Calculated properties

r2SCAN on r2SCAN+rVV10 geometries gives an isolated slab with 2 metal-atom layers built from bulk ferroelectric Pca21 HfO<sub>2</sub> in the (001) orientation (polar axis [001], coverage of 2 H<sub>2</sub>O per 26 Å² on each face, with 1 H⁺ per 26 Å² shifted from the positive face to the negative face) (remark: not checked against measurements; sensitive to the arrangement of H) a difference in vacuum energy level, positively poled face minus negatively poled face of -0.16 eV.